compound  case  functional  remark  segregation energy from a substitutional site in bulk IrAl (negative if bound) [eV]
Ta substituting for Ir at the Σ5 (310)[001] symmetric tilt grain boundary in CsCl-type IrAl  substituting on the most compressed Ir site, one solute atom per 0.85 nm²  DFT (r2SCAN)  not checked against measurements  -0.08